DFT results

formula	space group	method	volumetric mass density [g cm⁻³]	energy above the lowest-energy combination of other phases [meV atom⁻¹]	cohesion energy [eV atom⁻¹]
F3 Fe1 Rb1	C2/m	r2SCAN	4.36	28	4.27